Simulation summary

Crystal & Space group & Case & Theory & Result \\
\hline
anatase (O₂Ti) & - & +1.5% [100]/[001] shear strain & DFT (PBEsol) & strain-induced change in total energy 0.347 meV/atom; shearing stress 0.688 GPa \\
Ga2AlN3 & I-4m2 & +4.5% shear strain between [100] and [001] & DFT (PBEsol) & strain-induced change in total energy 11.17 meV/atom; shearing stress 7.187 GPa \\
W3MoO12 & Pmm2 & +2.4% uniaxial strain along [010] & DFT (PBE) & strain-induced change in total energy 5.289 meV/atom; uniaxial stress (tension positive) 5.047 GPa \\
K₂O₇Zn₆ & #136 & biaxial ε_∥ = -1.5%, (100) plane & r2SCAN meta-GGA & strain-induced change in total energy 1.416 meV/atom; average in-plane stress (tensile positive) -2.309 GPa \\